MoSi2-type Au₂Al by r²SCAN => energy of formation -0.31 eV/atom; vs experiment: Au2Al (γ): formation enthalpy = -104.7 kJ/mol
Rb₂Cd₂O₃ in P2₁/c by r²SCAN => energy of formation -1.26 eV/atom